First-principles data

formula; system; method; remark; log10 of the net rate per site in s⁻¹, ignoring competing reactions (150 °C); log10 of the net rate per site in s⁻¹, ignoring competing reactions (250 °C); log10 of the net rate per site in s⁻¹, ignoring competing reactions (350 °C)
methylated amorphous SiO2 with 2.8 × 10¹⁴ Si-CH3/cm² and 1.4 × 10¹⁴ OH/cm² (SiOCH model); "reaction O-H* + Ru(EtCp)2 → O-Ru(EtCp)* + EtCpH (Ru(EtCp)2 = bis(ethylcyclopentadienyl)ruthenium) at a full inhibitor layer of (dimethylamino)dimethyl(octyl)silane (bound by SiMe2(nOct)(NMe2) + H* → SiC10H23* + C2H7N; 0.7 per nm²), lateral cell area 1.45 nm², under 10 Pa of gas"; transition-state theory on ωB97M-V//r2SCAN+rVV10; "not checked against measurements; one patch of a glass that a learned potential made; the slab may have a lower form; with estimated vibrations"; -26.2; -20.4; -16.6